crystal	symmetry	theory	result
V2TeO7	P212121	DFT-r2SCAN	STH binding energy 1.18 eV; ε_STH − ε_VBM 2.35 eV
phenacite-type lithium molybdate	-	DFT-r2SCAN	STH binding energy 0.67 eV; ε_STH − ε_VBM 1.72 eV
Li5TlO4	P42/nmc	DFT-r2SCAN	STH binding energy 0.46 eV; ε_STH − ε_VBM 1.73 eV
ZnMoO4	I-4	DFT-r2SCAN	STH binding energy 0.66 eV; ε_STH − ε_VBM 1.65 eV
SiO2 (silica)	P6/mmm, No. 191	r²SCAN+rVV10	STH binding energy 0.37 eV; ε_STH − ε_VBM 1.61 eV
Sr4Ga6O12(O2)	R3, No. 146	DFT-r2SCAN	STH binding energy 1.58 eV; ε_STH − ε_VBM 3.16 eV; energy level above the VBM of a hole self-trapped on O 3.16 eV
Ca2TiGeO6	P21/c, No. 14	DFT-r2SCAN	STH binding energy 0.50 eV; ε_STH − ε_VBM 1.49 eV
Ca8Ga12O25(O2)	R3m	DFT-r2SCAN	STH binding energy 1.53 eV; ε_STH − ε_VBM 3.06 eV; energy level above the VBM of a hole self-trapped on O 3.06 eV